Computed values

| Crystal | Space group | Method | Shortest Ni–H bond length [Å] | Shortest Ni–Sb bond length [Å] | Shortest La–H bond length [Å] |
|---|---|---|---|---|---|
| LaNiSbH2 | P63/mmc, hexagonal | r2SCAN | 1.57 | 2.53 | 2.61 |